Calculated properties

Crystal  System  Functional  Zero-point vibrational energy (ZPVE) [eV]
gaseous Sc(OMe)2  name: dimethoxoscandium  ωB97X-D3(BJ)  2.255
gaseous Mo(CO)3(PF3)⁻  doublet, anion of: tricarbonyl(trifluorophosphine)molybdenum  ωB97X-D3(BJ)  0.937